First-principles data

* CsCl-type HfRu, (110) surface plane, thickness t = 6.9 Å: GGA-PBE surface energy 2.3 J/m²